Simulation summary

We ran HSE06 hybrid DFT on oxygen interstitial close to the amorphous ZrO2/amorphous Al2O3 interface (2.6 Å into the amorphous Al2O3 from interface 2, bonded to 2 Al + 1 O at charge +2, bonded to 3 Al at charge -2) (remark: one site in one model; a metastable level; the defect moves or rebonds away from this site; not converged with the cell's size; its depth differs with its charge; this method missed its lab check; includes rebonding) and found that its vertical level above valence band of amorphous ZrO2 (charge -1 to -2) is 4.11 eV, its relaxation energy after the vertical transition (charge -1 to -2) is 2.35 eV and its mass-weighted displacement ΔQ between the charge states (-1/-2) is 9.2 amu^½ Å.